Relaxed structures from a DFT study of the etch step (*Ge)GeH3 + *Ge-H → *Ge + *Ge + GeH4(g) (GeH4 leaving, with a neighbour's H; once the site has reacted with 2 H2) on Si0.5Ge0.5(100)-(2×1), with one H on each dimer atom

They can include metastable forms, forms that only their symmetry keeps from distorting, and reference structures, such as a clean host or a free molecule. Many lattices were held, and may come from another functional. Learned potentials proposed many of the starting structures, and made any amorphous part.

A slab (28 Ge, 28 H and 28 Si atoms), relaxed in r2SCAN+rVV10 with the first 32 atoms held:
84
Lattice="11.0667 0 0 0 11.0667 0 0 0 25" pbc="T T F"
H 3.598 0.842 6.015
H 9.121 0.841 6.005
H 4.704 1.916 6.021
H 10.257 1.954 6.036
H 0.807 3.582 6.037
H 6.372 3.599 6.016
H 1.93 4.685 6.029
H 7.483 4.721 6.046
H 9.133 6.326 6.044
H 3.584 6.371 6
H 4.724 7.489 6.036
H 10.237 7.505 6.044
H 0.831 9.102 6.049
H 6.342 9.119 6.042
H 1.928 10.234 6.016
H 7.467 10.225 6.018
Ge 2.767 0 6.959
Ge 8.3 0 6.959
Si 0 2.767 6.959
Ge 5.533 2.767 6.959
Ge 2.767 5.533 6.959
Si 8.3 5.533 6.959
Si 0 8.3 6.959
Si 5.533 8.3 6.959
Si 1.383 1.383 8.343
Ge 6.917 1.383 8.343
Si 4.15 4.15 8.343
Ge 9.683 4.15 8.343
Si 1.383 6.917 8.343
Si 6.917 6.917 8.343
Ge 4.15 9.683 8.343
Ge 9.683 9.683 8.343
Si 2.729 2.804 9.687
Si 0.039 5.512 9.71
Ge 5.512 5.556 9.709
Ge 2.751 8.282 9.745
Si 8.263 8.288 9.702
Si 5.548 11.063 9.722
Ge 0.019 0.026 9.759
Ge 8.341 2.733 9.793
Ge 4.141 1.404 11.03
Si 6.917 4.186 11.012
Ge 9.645 6.863 11.037
Si 1.338 4.115 11.128
Si 1.41 9.693 11.087
Si 9.746 1.371 11.216
Ge 4.147 6.933 11.233
Ge 6.913 9.687 11.158
Ge 5.596 2.835 12.401
Si 8.215 5.482 12.406
Ge 11.05 8.302 12.389
Si 2.789 11.06 12.389
Si 0.022 2.738 12.595
Ge 2.692 5.477 12.59
Si 5.544 8.348 12.622
Ge 8.373 11.061 12.643
Si 6.945 6.874 13.833
Si 1.474 1.283 13.854
Ge 7.083 1.659 13.922
Ge 9.406 3.99 13.874
Ge 4.201 4.117 13.934
Ge 1.23 6.905 13.948
Si 9.791 9.592 13.946
Si 4.159 9.835 13.865
Si 5.158 0.594 15.103
Si 10.389 5.892 15.135
Ge 8.778 7.747 15.128
Ge 2.303 8.84 15.125
Si 0.549 10.556 15.086
Ge 3.301 2.2 15.152
Si 5.599 5.556 15.231
H 6.449 4.736 16.14
H 4.751 6.445 16.077
H 5.456 0.155 16.499
H 8.636 0.639 16.456
H 10.765 5.578 16.545
H 0.246 10.925 16.499
H 2.893 2.541 16.603
H 10.299 2.477 16.571
H 8.347 8.109 16.568
H 2.681 8.516 16.59
Ge 9.137 1.809 17.298
H 8.005 2.812 17.487
H 9.61 1.293 18.653

A slab (28 Ge, 28 H and 28 Si atoms), relaxed in r2SCAN+rVV10 with the first 32 atoms held:
84
Lattice="11.0667 0 0 0 11.0667 0 0 0 25" pbc="T T F"
H 3.598 0.842 6.015
H 9.121 0.841 6.005
H 4.704 1.916 6.021
H 10.257 1.954 6.036
H 0.807 3.582 6.037
H 6.372 3.599 6.016
H 1.93 4.685 6.029
H 7.483 4.721 6.046
H 9.133 6.326 6.044
H 3.584 6.371 6
H 4.724 7.489 6.036
H 10.237 7.505 6.044
H 0.831 9.102 6.049
H 6.342 9.119 6.042
H 1.928 10.234 6.016
H 7.467 10.225 6.018
Ge 2.767 0 6.959
Ge 8.3 0 6.959
Si 0 2.767 6.959
Ge 5.533 2.767 6.959
Ge 2.767 5.533 6.959
Si 8.3 5.533 6.959
Si 0 8.3 6.959
Si 5.533 8.3 6.959
Si 1.383 1.383 8.343
Ge 6.917 1.383 8.343
Si 4.15 4.15 8.343
Ge 9.683 4.15 8.343
Si 1.383 6.917 8.343
Si 6.917 6.917 8.343
Ge 4.15 9.683 8.343
Ge 9.683 9.683 8.343
Si 2.728 2.805 9.688
Si 0.038 5.513 9.711
Ge 5.511 5.558 9.709
Ge 2.75 8.283 9.745
Si 8.265 8.286 9.703
Si 5.548 11.062 9.722
Ge 0.019 0.026 9.758
Ge 8.341 2.733 9.793
Ge 4.142 1.404 11.031
Si 6.919 4.189 11.011
Ge 9.646 6.862 11.042
Si 1.337 4.117 11.129
Si 1.409 9.693 11.09
Si 9.747 1.371 11.214
Ge 4.145 6.935 11.233
Ge 6.914 9.687 11.158
Ge 5.598 2.837 12.4
Si 8.217 5.478 12.411
Ge 11.05 8.302 12.395
Si 2.791 11.059 12.389
Si 0.02 2.739 12.595
Ge 2.69 5.479 12.591
Si 5.543 8.349 12.623
Ge 8.375 11.06 12.641
Si 6.945 6.873 13.832
Si 1.476 1.284 13.851
Ge 7.088 1.66 13.921
Ge 9.401 3.979 13.883
Ge 4.2 4.118 13.931
Si 4.16 9.837 13.867
Ge 1.228 6.905 13.956
Si 9.79 9.593 13.952
Si 5.161 0.597 15.104
Ge 3.302 2.201 15.149
Si 10.385 5.887 15.142
Ge 8.775 7.745 15.131
Ge 2.3 8.845 15.133
Si 0.545 10.566 15.092
Si 5.597 5.557 15.228
H 6.445 4.737 16.138
H 4.748 6.449 16.071
H 5.458 0.158 16.5
H 8.596 0.43 16.528
H 0.238 10.953 16.499
H 2.894 2.547 16.6
H 10.764 5.579 16.553
H 8.339 8.103 16.57
H 2.684 8.523 16.597
H 9.98 2.478 16.806
Ge 8.832 1.665 17.394
H 7.565 2.512 17.416
H 9.183 1.225 18.811

A slab (27 Ge, 24 H and 28 Si atoms), relaxed in r2SCAN+rVV10 with the first 32 atoms held:
79
Lattice="11.0667 0 0 0 11.0667 0 0 0 25" pbc="T T F"
H 3.598 0.842 6.015
H 9.121 0.841 6.005
H 4.704 1.916 6.021
H 10.257 1.954 6.036
H 0.807 3.582 6.037
H 6.372 3.599 6.016
H 1.93 4.685 6.029
H 7.483 4.721 6.046
H 9.133 6.326 6.044
H 3.584 6.371 6
H 4.724 7.489 6.036
H 10.237 7.505 6.044
H 0.831 9.102 6.049
H 6.342 9.119 6.042
H 1.928 10.234 6.016
H 7.467 10.225 6.018
Ge 2.767 0 6.959
Ge 8.3 0 6.959
Si 0 2.767 6.959
Ge 5.533 2.767 6.959
Ge 2.767 5.533 6.959
Si 8.3 5.533 6.959
Si 0 8.3 6.959
Si 5.533 8.3 6.959
Si 1.383 1.383 8.343
Ge 6.917 1.383 8.343
Si 4.15 4.15 8.343
Ge 9.683 4.15 8.343
Si 1.383 6.917 8.343
Si 6.917 6.917 8.343
Ge 4.15 9.683 8.343
Ge 9.683 9.683 8.343
Si 2.729 2.806 9.688
Si 0.039 5.512 9.709
Ge 5.511 5.556 9.71
Ge 2.751 8.282 9.743
Si 8.263 8.286 9.704
Si 5.547 11.063 9.721
Ge 0.019 0.027 9.756
Ge 8.34 2.735 9.792
Ge 4.144 1.405 11.032
Si 6.916 4.185 11.014
Ge 9.644 6.859 11.04
Si 1.339 4.119 11.129
Si 1.409 9.693 11.084
Si 9.746 1.372 11.212
Ge 4.145 6.935 11.232
Ge 6.909 9.685 11.157
Ge 5.6 2.834 12.408
Si 8.214 5.477 12.412
Ge 11.052 8.3 12.384
Si 2.79 11.059 12.386
Si 0.022 2.74 12.59
Ge 2.692 5.482 12.595
Si 5.538 8.349 12.625
Ge 8.372 11.059 12.634
Si 1.474 1.285 13.844
Si 6.941 6.872 13.834
Ge 7.09 1.654 13.928
Ge 9.41 3.986 13.88
Ge 4.202 4.119 13.936
Si 9.79 9.591 13.934
Si 4.151 9.836 13.869
Ge 1.231 6.915 13.954
Si 5.153 0.594 15.105
Ge 3.298 2.201 15.148
Si 10.389 5.896 15.135
Ge 8.776 7.748 15.12
Ge 2.285 8.86 15.138
Si 0.526 10.578 15.086
Si 5.597 5.558 15.236
H 6.446 4.74 16.147
H 4.746 6.447 16.079
H 5.436 0.152 16.503
H 10.764 5.592 16.548
H 0.185 10.981 16.481
H 2.889 2.543 16.599
H 8.347 8.111 16.56
H 2.665 8.534 16.602
